We ran OFR2 on K₂Ag₂TiS₄ (P2) (C222 configuration, 50% heteroatomic pairs) (remark: doubtful: it includes the strain energy of another functional's geometry) and found that its energy relative to the C222 order with 100% unlike pairs is 34.78 meV/atom.
We ran hybrid DFT (HSE06) on Rb₂Li₂ZrS₄ (C222) (C222 configuration, 50% heteroatomic pairs) (remark: doubtful: it includes the strain energy of another functional's geometry) and found that its energy relative to the C222 order with 100% unlike pairs is -2.417 meV/atom.
When Cs₂Ag₂ZrSe₄ (C222) (C222 configuration, 50% heteroatomic pairs) is calculated with DFT-PBEsol, the energy relative to the C222 order with 100% unlike pairs is 46.68 meV/atom.